First-principles data

Formula & Symmetry & System & Theory & Remark & Defect formation energy relative to the lowest-energy F site at the Ni-rich limit where a native defect becomes spontaneous [eV] \\
\hline
trigonal Ni$_2$Al$_3$ & P$\bar{3}$m1 & off-center F_Ni & DFT (r2SCAN) & not checked against measurements; a lower pair with a displaced host atom isn't counted & 0.27 \\